Computed values

We ran HSE06+D3(BJ) on S_Se⁰ (site 3 of 4) in Ga3In5S4Se4 (P1) (calculated in a cell of 32 atoms) and found that its computed largest energy gap near the Fermi level is 1.636 eV and its computed E_LUMO − E_HOMO is 1.636 eV.
We ran HSE06 on AgGaS4Sn (I-4) and found that its computed largest energy gap near the Fermi level is 2.640 eV and its computed E_LUMO − E_HOMO is 2.640 eV.
We ran HSE06 on Cd substituting for Hg in MgHgTe2 (Pmn21) (1 in 8) and found that its computed largest energy gap near the Fermi level is 1.481 eV and its computed E_LUMO − E_HOMO is 1.481 eV.
We ran HSE06 on Al_As⁰ (site 4 of 4) in Al3As4Ga (P3m1) (calculated in a cell of 32 atoms) (remark: doubtful) and found that its computed largest energy gap near the Fermi level is 0.444 eV, its total spin moment per cell is 0.500 μ_B and its largest atomic spin magnetic moment is 0.052 μ_B. In experiments on undoped Ga0.25Al0.75As (alloy, F-43m), the band gap is 2.0 eV (300 K, indirect, Schottky barrier photoresponse).
When H_O (site 3 of 9) in Cu3Mo2O9 (P-1) (site fraction 1/18) is calculated with HSE06 (remark: doubtful), the computed largest energy gap near the Fermi level is 1.028 eV.
We ran HSE06 on Cs3O4Re (I-42m) and found that its computed largest energy gap near the Fermi level is 3.147 eV and its computed E_LUMO − E_HOMO is 3.147 eV.
We ran r2SCAN on Te_Cd in cadmoselite (CdSe) (site fraction 1/18) and found that its computed largest energy gap near the Fermi level is 0.575 eV and its computed E_LUMO − E_HOMO is 0.575 eV. Measurements on undoped CdSe (P63mc) find a band gap of 1.7 eV (bulk).
When In2Al3As4Sb (I-4m2) is calculated with LDA, the computed largest energy gap near the Fermi level is 0.522 eV and the computed E_LUMO − E_HOMO is 0.522 eV.
When As_Al⁰ (site 2 of 2) in AlAs2B (R3m) (calculated in a cell of 72 atoms) is calculated with LAK, the computed largest energy gap near the Fermi level is 0.582 eV and the computed E_LUMO − E_HOMO is 0.582 eV.
When a neutral Ca vacancy in CaSO4 (I41/a) (24-atom cell) is calculated with r2SCAN+D3(BJ), the computed largest energy gap near the Fermi level is 6.751 eV and the computed E_LUMO − E_HOMO is 0.000 eV.
When Ca2SnO4 (Pbam) is calculated with N12, the computed largest energy gap near the Fermi level is 3.042 eV and the computed E_LUMO − E_HOMO is 3.042 eV. When it is measured, the band gap is 5.05 eV.
When As substituting for P (site 2 of 2) in α-P3N5 (C2/c) (8.33% As) is calculated with HSE06, the computed largest energy gap near the Fermi level is 4.938 eV and the computed E_LUMO − E_HOMO is 4.938 eV. As measured, P3N5 (amorphous) has an optical gap of 5.1 eV (film, approximate value).